We ran PBE+D3(BJ) on Mo4Se3Te5 (space group Pm) (+1% biaxial strain in the (001) plane) and found that its near-Fermi-level density of states (DOS, window half-width ≈ 0.4 eV) is 0.354 states/eV per atom, its energy difference ΔE with respect to the unstrained lattice is 2.194 meV per atom and its average in-plane stress (σxx + σyy)/2 (tensile > 0) is 1.560 GPa. When Nb7Co6 (space group R-3m) is calculated with GGA-PBEsol, the near-Fermi-level density of states (DOS, window half-width ≈ 0.4 eV) is 1.064 states/eV per atom.